{"formula": "WSeTe", "sg": "P-6m2", "xc": "HSE06+D3(BJ)", "calculated VBM–CBM gap [eV]": 0.90}
{"formula": "cubic perovskite BaTiO₃", "case": "shear strain of +4.5% between the [001] and [110] directions", "xc": "PBEsol0", "calculated VBM–CBM gap [eV]": 3.68, "experiment": "unstrained BaTiO3 (Pm-3m): band gap = 3.41 eV (thermal gap from high-temperature equilibrium conductivity (above 600 C), conductivity minimum vs PO2)"}
{"formula": "La₄AgZn₂Al", "sg": "C2", "xc": "HSE12s", "calculated VBM–CBM gap [eV]": 0.00}
{"formula": "MgHg₄S₂Se₃", "sg": "Imm2", "xc": "HSE06", "calculated VBM–CBM gap [eV]": 0.63}